DFT results

formula; system; functional; maximum substrate atom displacement at the moment of SiCl escape [Å]
H-passivated Si(100)-2×1 (one H on every dimer atom) after H-to-Cl exchange at an areal density of 6.8 nm⁻²; recoil ejection of SiCl from the surface, 9.526 eV of recoil energy imparted along the outward normal to the entire SiCl moiety, attached via 3 Si–Si bonds with its Si lying 1.94 Å beneath the topmost atom, 1.18 nm² simulation cell, 0 K, single run; r²SCAN molecular dynamics; 1.08